Simulation summary

We ran HSE06 hybrid DFT on Y on Zr's site in HfZrO4 (Pc) (polar orthorhombic phase, Hf and Zr in alternate (001) planes, charge 0, spin 1/2, about C1 symmetry, nucleus: Y with 7 O at 2.15 to 2.38 Å, part of the defect, 2.38 Å from the atom with the most spin) (remark: a lower, rearranged state exists; the isotropic part lacks core polarization) and found that its ⁸⁹Y principal hyperfine coupling constant (smallest in magnitude) is 0.17 MHz, its ⁸⁹Y hyperfine A-tensor eigenvalue of second-largest magnitude is 1.73 MHz and its largest-magnitude principal value of the ⁸⁹Y hyperfine tensor is 1.84 MHz.
We ran HSE06 hybrid DFT on the N–N complex (N_O–N_O) in cubic Y₂O₃ (Ia3̄, cubic) (charge +1, spin 1/2, about C2 symmetry, nucleus: Y with 4 O at 2.25 Å and 2 N at 2.27 Å, 2.27 Å from the atom with the most spin) (remark: the isotropic part lacks core polarization) and found that its ⁸⁹Y principal hyperfine coupling constant (smallest in magnitude) is 5.05 MHz, its ⁸⁹Y hyperfine A-tensor eigenvalue of second-largest magnitude is 5.63 MHz and its largest-magnitude principal value of the ⁸⁹Y hyperfine tensor is 5.83 MHz.